Simulation summary

Mg2Ga2S3Te2 in P-3m1
functional: HSE06+D3
calculated density: 4.167 g cm⁻³
mean nearest-neighbour (NN) spacing: 2.428 angstrom
lattice constant a: 3.934 angstrom
c: 16.04 angstrom
mean radius of the first coordination shell around the gallium site: 2.187 angstrom

CuMg3Zn2 in Amm2
functional: r2SCAN
calculated density: 4.225 g cm⁻³
mean nearest-neighbour (NN) spacing: 2.630 angstrom
lattice constant a: 4.348 angstrom
b: 8.361 angstrom
c: 5.779 angstrom
⟨d⟩ from the Cu site to its 12 NNs: 2.905 angstrom

MgTa2Zr in P4mm
functional: r2SCAN
calculated density: 9.963 g cm⁻³
mean nearest-neighbour (NN) spacing: 2.857 angstrom
lattice constant a: 2.857 angstrom
c: 9.752 angstrom
⟨d⟩ from the Ta site to its 12 NNs: 3.016 angstrom

Ga<sub>3</sub>PSb<sub>2</sub> in I-4m2, tetragonal
functional: r2SCAN
calculated density: 5.195 g cm⁻³
mean nearest-neighbour (NN) spacing: 2.532 angstrom
mean interatomic distance between phosphorus and its 4 nearest neighbouring atoms: 2.449 angstrom

In<sub>2</sub>PbICl<sub>5</sub> in P1, triclinic
functional: PBEsol
calculated density: 4.523 g cm⁻³
mean nearest-neighbour (NN) spacing: 2.656 angstrom
lattice constant a: 7.073 angstrom
b: 7.208 angstrom
c: 7.249 angstrom
mean nearest-neighbor distance d<sub>NN</sub>(I): 2.883 angstrom

HfZr<sub>3</sub>Ag<sub>2</sub> in P4mm, tetragonal
functional: r2SCAN
calculated density: 8.766 g cm⁻³
mean nearest-neighbour (NN) spacing: 3.012 angstrom
lattice constant a: 3.246 angstrom
c: 12.01 angstrom
⟨d⟩ from the Ag site to its 8 NNs: 3.019 angstrom

NbOI<sub>2</sub> (niobium oxide diiodide) in C2/m, monoclinic
functional: HSE06+D3
calculated density: 5.510 g cm⁻³
mean nearest-neighbour (NN) spacing: 2.371 angstrom
lattice constant a: 15.74 angstrom
b: 3.846 angstrom
c: 7.490 angstrom
angle between the a and c axes of the conventional cell: 105.3 deg

Cs<sub>2</sub>CdSnI<sub>6</sub> in Fm-3m, cubic
functional: HSE06
calculated density: 4.565 g cm⁻³
mean nearest-neighbour (NN) spacing: 3.274 angstrom
lattice constant a: 12.23 angstrom
⟨d⟩ from the I site to its 2 NNs: 3.058 angstrom

InAsO4 in C2221
functional: r2SCAN
calculated density: 4.747 g cm⁻³
mean nearest-neighbour (NN) spacing: 1.753 angstrom
lattice constant a: 6.028 angstrom
b: 7.405 angstrom
c: 7.955 angstrom
mean interatomic distance between indium and its 4 nearest neighbouring atoms: 2.072 angstrom

KAgSnCl<sub>6</sub> in P312, trigonal
functional: HSE06
calculated density: 2.848 g cm⁻³
mean nearest-neighbour (NN) spacing: 2.571 angstrom
lattice constant a: 6.894 angstrom
c: 6.775 angstrom
⟨d⟩ from the K site to its 6 NNs: 3.211 angstrom

Cd<sub>2</sub>Zn<sub>2</sub>STe<sub>2</sub>Se in Pm, monoclinic
functional: HSE06
calculated density: 5.345 g cm⁻³
mean nearest-neighbour (NN) spacing: 2.531 angstrom
lattice constant a: 7.461 angstrom
b: 4.289 angstrom
c: 7.467 angstrom
angle between the a and c axes of the conventional cell: 110.2 deg

MgTiZn in P4/nmm, tetragonal
functional: r2SCAN
calculated density: 4.352 g cm⁻³
mean nearest-neighbour (NN) spacing: 2.746 angstrom
lattice constant a: 3.182 angstrom
c: 10.37 angstrom
⟨d⟩ from the Ti site to its 13 NNs: 2.919 angstrom

K<sub>2</sub>Te (potassium telluride) in P4/nmm, tetragonal
functional: HSE06
calculated density: 2.690 g cm⁻³
mean nearest-neighbour (NN) spacing: 3.464 angstrom
lattice constant a: 5.302 angstrom
c: 9.037 angstrom
mean radius of the first coordination shell around the potassium site: 3.909 angstrom
expt.: K2Te (Fm-3m): density 2.5 g/cm³

GaBAsSb in P3m1, trigonal
functional: r2SCAN
calculated density: 5.553 g cm⁻³
mean nearest-neighbour (NN) spacing: 2.317 angstrom
lattice constant a: 3.868 angstrom
c: 19.20 angstrom
⟨d⟩ from the B site to its 4 NNs: 2.296 angstrom

KSe in P-6m2
functional: r2SCAN
calculated density: 2.819 g cm⁻³
mean nearest-neighbour (NN) spacing: 2.899 angstrom
lattice constant a: 5.218 angstrom
c: 5.898 angstrom
⟨d⟩ from the K site to its 6 NNs: 3.362 angstrom

Al<sub>2</sub>GaPO<sub>7</sub> in Cm, monoclinic
functional: r2SCAN
calculated density: 3.860 g cm⁻³
mean nearest-neighbour (NN) spacing: 1.684 angstrom
lattice constant a: 6.336 angstrom
b: 7.687 angstrom
c: 5.020 angstrom
angle between the a and c axes of the conventional cell: 110.2 deg

Sr2SnTe3Se in Ama2
functional: HSE06
calculated density: 4.975 g cm⁻³
mean nearest-neighbour (NN) spacing: 2.796 angstrom
lattice constant a: 11.14 angstrom
b: 11.47 angstrom
c: 7.902 angstrom
mean radius of the first coordination shell around the tellurium site: 2.737 angstrom

K<sub>3</sub>AuO<sub>2</sub> in Ibam, orthorhombic
functional: HSE06
calculated density: 4.575 g cm⁻³
mean nearest-neighbour (NN) spacing: 2.359 angstrom
lattice constant a: 6.011 angstrom
b: 11.81 angstrom
c: 7.078 angstrom
⟨d⟩ from the Au site to its 2 NNs: 2.047 angstrom

Rb<sub>2</sub>K<sub>3</sub>LiO<sub>2</sub>Te in Pmm2, orthorhombic
functional: r2SCAN
calculated density: 2.756 g cm⁻³
mean nearest-neighbour (NN) spacing: 2.526 angstrom
lattice constant a: 5.304 angstrom
b: 5.450 angstrom
c: 9.480 angstrom
⟨d⟩ from the Li site to its 2 NNs: 1.771 angstrom

Cd<sub>2</sub>ZnS<sub>2</sub>Te in P3m1, trigonal
functional: PBEsol
calculated density: 5.174 g cm⁻³
mean nearest-neighbour (NN) spacing: 2.512 angstrom
lattice constant a: 4.146 angstrom
c: 10.39 angstrom
⟨d⟩ from the Zn site to its 4 NNs: 2.506 angstrom

CrFeB<sub>8</sub> in P2/m, monoclinic
functional: r2SCAN
calculated density: 4.457 g cm⁻³
mean nearest-neighbour (NN) spacing: 1.770 angstrom
lattice constant a: 4.611 angstrom
b: 2.939 angstrom
c: 5.343 angstrom
angle between the a and c axes of the conventional cell: 90.25 deg

RbBaAs in P6<sub>3</sub>/mmc, hexagonal
functional: HSE06
calculated density: 4.720 g cm⁻³
mean nearest-neighbour (NN) spacing: 3.431 angstrom
lattice constant a: 5.781 angstrom
c: 7.237 angstrom
⟨d⟩ from the Rb site to its 14 NNs: 3.771 angstrom

corundum-type titanium sesquioxide in R-3c, rhombohedral
functional: r2SCAN
calculated density: 4.628 g cm⁻³
mean nearest-neighbour (NN) spacing: 2.013 angstrom
lattice constant a: 5.095 angstrom
c: 13.77 angstrom
mean interatomic distance between titanium and its 6 nearest neighbouring atoms: 2.037 angstrom
expt.: density 4.6 g/cm³ (trigonal), a = 5.149, c = 13.642 Å (corundum, 298 K)

orthorhombic barium germanate
functional: PBEsol
calculated density: 5.120 g cm⁻³
mean nearest-neighbour (NN) spacing: 1.924 angstrom
lattice constant a: 4.566 angstrom
b: 5.702 angstrom
c: 12.85 angstrom
mean interatomic distance between germanium and its 4 nearest neighbouring atoms: 1.775 angstrom
expt.: BaGeO3 (hexagonal): density 4.73 g/cm³

Ga4Al2BAs7 in R3m
functional: r2SCAN
calculated density: 4.782 g cm⁻³
mean nearest-neighbour (NN) spacing: 2.369 angstrom
lattice constant a: 3.931 angstrom
c: 67.56 angstrom
mean radius of the first coordination shell around the arsenic site: 2.408 angstrom

hexagonal tricobalt nitride
functional: r2SCAN
calculated density: 8.324 g cm⁻³
mean nearest-neighbour (NN) spacing: 1.868 angstrom
lattice constant a: 4.534 angstrom
c: 4.277 angstrom
⟨d⟩ from the Co site to its 2 NNs: 1.868 angstrom
expt.: Co3N (hexagonal close-packed): density 7.92 g/cm³

MgS in R3m
functional: r2SCAN
calculated density: 2.062 g cm⁻³
mean nearest-neighbour (NN) spacing: 2.451 angstrom
lattice constant a: 4.011 angstrom
c: 58.63 angstrom
⟨d⟩ from the Mg site to its 4 NNs: 2.452 angstrom
expt.: MgS (NaCl type, Fm-3m): density 2.66 g/cm³

In<sub>2</sub>GaAlAs<sub>3</sub>P in Cm, monoclinic
functional: HSE06
calculated density: 4.857 g cm⁻³
mean nearest-neighbour (NN) spacing: 2.461 angstrom
lattice constant a: 13.69 angstrom
b: 4.127 angstrom
c: 7.153 angstrom
angle between the a and c axes of the conventional cell: 99.82 deg

Zr2C in R-3m
functional: r2SCAN
calculated density: 6.206 g cm⁻³
lattice constant a: 3.340 angstrom
c: 16.16 angstrom
⟨d⟩ from the Zr site to its 3 NNs: 2.300 angstrom

Ba<sub>2</sub>CaB<sub>2</sub>Se<sub>6</sub> in C2/m, monoclinic
functional: HSE06
calculated density: 4.396 g cm⁻³
mean nearest-neighbour (NN) spacing: 2.294 angstrom
lattice constant a: 12.03 angstrom
b: 6.887 angstrom
c: 8.420 angstrom
angle between the a and c axes of the conventional cell: 118.7 deg

SrPd<sub>4</sub>O<sub>8</sub> in R-3m, rhombohedral
functional: r2SCAN
calculated density: 5.431 g cm⁻³
mean nearest-neighbour (NN) spacing: 2.077 angstrom
lattice constant a: 6.191 angstrom
⟨d⟩ from the Pd site to its 6 NNs: 2.060 angstrom

InS (indium monosulfide) in Fmm2, orthorhombic
functional: HSE06+D3
calculated density: 4.490 g cm⁻³
mean nearest-neighbour (NN) spacing: 2.514 angstrom
lattice constant a: 3.883 angstrom
b: 16.74 angstrom
c: 6.685 angstrom
mean radius of the first coordination shell around the indium site: 2.514 angstrom
expt.: InS (Pnnm): density 5.18 g/cm³